Q: What does r²SCAN give for InPd$_7$Sb$_2$As$_2$ in I4/mmm, no. 139?
A: The average atomic basin volume of palladium from Bader analysis is 18.1 Å3, the average atomic basin volume of indium from Bader analysis is 14.6 Å3, the average atomic basin volume of antimony from Bader analysis is 24.8 Å3 and the average atomic basin volume of arsenic from Bader analysis is 20.7 Å3.

Q: What does r²SCAN give for SnZnAuZr in Pmmm, no. 47?
A: The average atomic basin volume of zirconium from Bader analysis is 14.9 Å3, the average atomic basin volume of gold from Bader analysis is 23.6 Å3, the average atomic basin volume of zinc from Bader analysis is 15.5 Å3 and the average atomic basin volume of tin from Bader analysis is 21.8 Å3.

Task: estimate the r²SCAN result for ordered ZrSb$_{0.5}$As$_{0.5}$ in P6$_3$/mmc, no. 194.
Answer: average atomic basin volume of zirconium from Bader analysis 15.3 Å3, average atomic basin volume of antimony from Bader analysis 32.6 Å3 and average atomic basin volume of arsenic from Bader analysis 26.4 Å3

Task: estimate the r2SCAN+rVV10 result for C$_6$H$_3$N$_5$ in P2$_1$/c, no. 14.
Answer: average atomic basin volume of carbon from Bader analysis 10.0 Å3, average atomic basin volume of hydrogen from Bader analysis 5.7 Å3 and average atomic basin volume of nitrogen from Bader analysis 14.9 Å3